benzotriazole adsorbed on bare Ge(100), with buckled dimers (p(2×2)), molecular adsorbate, areal density 0.78 nm⁻² by HSE06-D3//r²SCAN+rVV10 (remark: the same calculation in r2SCAN+rVV10 missed its lab check) => binding energy to the surface (negative if bound) -1.50 eV